Simulation summary

With DFT (r2SCAN), we obtain for MgHgS$_{2}$ in I$\bar{4}$2d a mean longitudinal polar phonon of 26 meV.
Calculations on Ca$_{3}$Ga$_{2}$O$_{6}$ in I4/mmm with DFT (r2SCAN) yield a highest polar longitudinal frequency of 768 cm-1.